{"formula": "NbWSi2C4", "sg": "#156", "xc": "DFT (r2SCAN)", "lowest optical phonon frequency at Γ (imaginary shown as negative) [1/cm]": 87.81}
{"formula": "Al5BN6", "sg": "#157", "case": "+3% uniaxial strain along [0001]", "xc": "DFT (r2SCAN)", "atomic volume [A^3/atom]": 9.7}
{"formula": "ScRh2Si2", "sg": "#139", "xc": "DFT (r2SCAN)", "theoretical bandgap energy [eV]": 0.00}
{"formula": "EuCu2Sn2", "sg": "#12", "case": "on the lattice of CaCu2Sn2", "xc": "MACE-MPA-0 (machine-learned potential)", "lowest optical phonon frequency at Γ (imaginary shown as negative) [1/cm]": 69.04}
{"formula": "Cs4Zn4AsP3", "sg": "#44", "xc": "DFT (PBEsol)", "harmonic average of the effective mass of holes over crystal directions [m0]": 0.168, "G_VRH [GPa]": 25.04, "Hill-averaged Young's modulus [GPa]": 61.31, "maximum zone-centre phonon frequency ω_max of the modelled cell [1/cm]": 331.7, "energy relative to the composition-weighted average of CsZnP and CsZnAs in their P63/mmc forms [meV per atom]": 2.762, "Poisson's ratio (Voigt–Reuss–Hill average)": 0.224}
{"formula": "Sr6AlFeO2", "sg": "#225", "xc": "DFT (r2SCAN)", "remark": "doubtful", "heat of formation [eV/atom]": -1.01}
{"formula": "SrZrSb", "sg": "I4/mmm", "xc": "DFT (r2SCAN)", "ρ [g/cm3]": 5.606, "average nearest-neighbor distance [angstrom]": 3.159, "lattice parameter a [angstrom]": 4.487, "unit-cell edge length c [angstrom]": 17.69, "mean Zr-site bond distance (CN = 8) [angstrom]": 3.128}
{"formula": "Rh2AlSi2", "sg": "#164", "xc": "DFT (PBEsol)", "lowest optical phonon frequency at Γ (imaginary shown as negative) [1/cm]": 161.7}